Calculated properties

Br₆CsCuZr in P1 (element: Cu, temperature: 600, vacancies: 0) was studied in PET-MAD corrected by r2SCAN+rVV10, by classical dynamics, where its activation energy of Cu's diffusion in the perfect crystal, in dynamics under a potential corrected by DFT equals 0.29 eV.
Cu₂GeK₂S₄ in P2/c was studied in PET-MAD corrected by r2SCAN, by classical dynamics, where its activation energy of Cu's diffusion in the perfect crystal, in dynamics under a potential corrected by DFT equals 1.32 eV.